DFT results

## orthorhombic Sr₃PdAs₄ [No. 71], +2.4% biaxial strain in the (001) plane
r2SCAN results
near-Fermi-level density of states (DOS, window half-width ≈ 0.2 eV): 0.219 states/eV per atom
energy relative to the unstrained structure: 8.990 meV atom⁻¹
mean in-plane stress (negative in compression): 2.152 GPa

## hexagonal ordered Zr₂In₀.₅Al₀.₅ [No. 187]
SOGGA11 results
near-Fermi-level density of states (DOS, window half-width ≈ 0.2 eV): 1.043 states/eV per atom

## tetragonal ordered YTe₀.₅Se₀.₅ [No. 99], on the lattice of In2TeSe
LDA results
near-Fermi-level density of states (DOS, window half-width ≈ 0.2 eV): 0.605 states/eV per atom
⟨vF⟩: 5.338 10⁵ m/s

## hexagonal MgZr₂C [No. 194]
revTPSS results
near-Fermi-level density of states (DOS, window half-width ≈ 0.2 eV): 0.773 states/eV per atom

## tetragonal Hf₂Pb [No. 139]
HSE06 results
near-Fermi-level density of states (DOS, window half-width ≈ 0.2 eV): 0.289 states/eV per atom
⟨vF⟩: 4.693 10⁵ m/s

## cubic NbPtCu₄ [No. 216]
AM05 results
near-Fermi-level density of states (DOS, window half-width ≈ 0.2 eV): 0.594 states/eV per atom

## trigonal ordered Hf₀.₅Ti₀.₅SeTe [No. 156], +1% biaxial strain in the (0001) plane
LDA results
near-Fermi-level density of states (DOS, window half-width ≈ 0.2 eV): 0.367 states/eV per atom
energy relative to the unstrained structure: 1.537 meV atom⁻¹
mean in-plane stress (negative in compression): 1.094 GPa

## AgCu2Pt [P-6m2]
mBEEF results
near-Fermi-level density of states (DOS, window half-width ≈ 0.2 eV): 0.331 states/eV per atom
⟨vF⟩: 9.166 10⁵ m/s

## C54-TiSi₂, -1.2% biaxial strain in the (001) plane
HSE06 results
near-Fermi-level density of states (DOS, window half-width ≈ 0.2 eV): 0.287 states/eV per atom
energy relative to the unstrained structure: 4.309 meV atom⁻¹
mean in-plane stress (negative in compression): -4.340 GPa

## cubic Zr₃W [No. 223]
PBEsol results
near-Fermi-level density of states (DOS, window half-width ≈ 0.2 eV): 1.464 states/eV per atom

## La2Cu2GeAl [P-6m2], on the lattice of La2Cu2GeSn
r2SCAN results
near-Fermi-level density of states (DOS, window half-width ≈ 0.2 eV): 0.782 states/eV per atom
direction-averaged ωp: 3.054 eV
ab-plane unscreened plasma frequency: 3.418 eV
c-axis Drude plasma frequency: 2.147 eV
bulk resistivity × MFP, directional mean: 18.45 10⁻¹⁶ Ω m²
(ρλ)_ab: 16.18 10⁻¹⁶ Ω m²

## hexagonal WVRu₆ [No. 187]
GAM results
near-Fermi-level density of states (DOS, window half-width ≈ 0.2 eV): 1.408 states/eV per atom

## trigonal VTiSi₂C₄ [No. 156]
r2SCAN results
remark: doubtful: the average over energy may be far from the value at the Fermi level itself, and can even change the other way
near-Fermi-level density of states (DOS, window half-width ≈ 0.2 eV): 0.280 states/eV per atom

## hexagonal TiNbSiC [No. 186]
LDA results
near-Fermi-level density of states (DOS, window half-width ≈ 0.2 eV): 0.415 states/eV per atom

## tetragonal CoNi₂Ge₃ [No. 123]
HSE06 results
near-Fermi-level density of states (DOS, window half-width ≈ 0.2 eV): 0.297 states/eV per atom
spin polarization P close to the Fermi level: 9.47 %
largest local magnetic moment (spin contribution): 1.345 μ_B

## monoclinic Cu₃In₂ [No. 12]
HISS+SOC results
near-Fermi-level density of states (DOS, window half-width ≈ 0.2 eV): 0.231 states/eV per atom

## trigonal Sc₂Ti₃N₄ [No. 164], on the lattice of Sc2Hf3N4
HSE06 results
remark: doubtful
near-Fermi-level density of states (DOS, window half-width ≈ 0.2 eV): 0.333 states/eV per atom

## SnSi7 [P3m1], -2.4% uniaxial strain along [1-100]
GFN1-xTB (tight binding) results
near-Fermi-level density of states (DOS, window half-width ≈ 0.2 eV): 0.110 states/eV per atom
energy relative to the unstrained structure: 4.183 meV atom⁻¹
σ_uniaxial (tensile > 0): -2.297 GPa

## tetragonal SrLaGa₄ [No. 119]
HISS results
near-Fermi-level density of states (DOS, window half-width ≈ 0.2 eV): 0.537 states/eV per atom

## tetragonal TaPd₆In [No. 123]
optB88-vdW results
near-Fermi-level density of states (DOS, window half-width ≈ 0.2 eV): 0.149 states/eV per atom

## rhombohedral Ba₂NiLi [No. 160]
HSE06 results
near-Fermi-level density of states (DOS, window half-width ≈ 0.2 eV): 0.925 states/eV per atom
⟨vF⟩: 2.831 10⁵ m/s

## tetragonal Pd₅GaSe [No. 123]
LDA results
near-Fermi-level density of states (DOS, window half-width ≈ 0.2 eV): 0.552 states/eV per atom

## monoclinic Mn₂Fe₃ [No. 12]
PBEsol results
near-Fermi-level density of states (DOS, window half-width ≈ 0.2 eV): 1.420 states/eV per atom
spin polarization P close to the Fermi level: 47.90 %
GH: 99.59 GPa
VRH Young's modulus: 263.3 GPa
largest local magnetic moment (spin contribution): 2.066 μ_B
ν_VRH: 0.322

## HfCuSn [F-43m], on the lattice of HfIrSn
LDA results
near-Fermi-level density of states (DOS, window half-width ≈ 0.2 eV): 0.575 states/eV per atom
⟨vF⟩: 5.119 10⁵ m/s

## trigonal CeZrPd₂Sb₂ [No. 164]
r2SCAN results
remark: not the ground state
near-Fermi-level density of states (DOS, window half-width ≈ 0.2 eV): 1.751 states/eV per atom
spin polarization P close to the Fermi level: 69.22 %
largest local magnetic moment (spin contribution): 0.910 μ_B

## trigonal ordered TaW₀.₅Mo₀.₅P₂ [No. 156]
LDA results
near-Fermi-level density of states (DOS, window half-width ≈ 0.2 eV): 0.431 states/eV per atom

## Zr3TiP2S4 [Pm]
optB88-vdW results
near-Fermi-level density of states (DOS, window half-width ≈ 0.2 eV): 0.461 states/eV per atom

## tetragonal Nb₄W [No. 87], +1.5% biaxial strain in the (001) plane
HSE12 results
near-Fermi-level density of states (DOS, window half-width ≈ 0.2 eV): 0.862 states/eV per atom
energy relative to the unstrained structure: 3.819 meV atom⁻¹
mean in-plane stress (negative in compression): 1.336 GPa

## ScFeGa5 [P4/mmm]
vdW-DF-cx results
near-Fermi-level density of states (DOS, window half-width ≈ 0.2 eV): 0.444 states/eV per atom

## hexagonal GaSi₅ [No. 187], on the lattice of GaAl5
BLYP results
near-Fermi-level density of states (DOS, window half-width ≈ 0.2 eV): 0.452 states/eV per atom

## Ga2InN2As [P3m1]
LDA results
near-Fermi-level density of states (DOS, window half-width ≈ 0.2 eV): 0.116 states/eV per atom

## orthorhombic HfNb₂CN₂ [No. 71]
r2SCAN results
near-Fermi-level density of states (DOS, window half-width ≈ 0.2 eV): 0.364 states/eV per atom
direction-averaged ωp: 6.223 eV
bulk resistivity × MFP, directional mean: 9.367 10⁻¹⁶ Ω m²